Simulation summary

hexagonal chromium heminitride / GGA-PBE / rigidity modulus: 128 GPa / tensile modulus: 317 GPa; vs experiment: Young's modulus = 313.8 GPa (hexagonal)
Ba2RhNbO6 in P-6m2 / r2SCAN meta-GGA / first-step CO₂ uptake by mass: 11.7 %